Computed values

VAl₂O₅ [I4₁/amd, tetragonal]; PBE+U; largest atomic spin magnetic moment: 1.000 μB
V2Se3Te, sheet; GGA-PBEsol; largest atomic spin magnetic moment: 0.971 μB
α-FeBiO₃; PBEsol+U; largest atomic spin magnetic moment: 4.174 μB; vs measured: ordered moment = 3.75 μB (R3c, for Fe)
Sn₃Cu₇Ni₃ [P6₃, hexagonal]; GGA-PBE; largest atomic spin magnetic moment: 0.000 μB
ZnCoGeO₄ [Pnma, orthorhombic]; PBE+U; largest atomic spin magnetic moment: 2.740 μB
VBiNi₂O₆ [Cmcm, orthorhombic]; PBE+U; largest atomic spin magnetic moment: 1.780 μB
V₃GeSe₈, two-dimensional structure; revPBE; largest atomic spin magnetic moment: 0.892 μB
CrRb₃F₆ [Fm3̄m, cubic]; PBE+U; largest atomic spin magnetic moment: 2.910 μB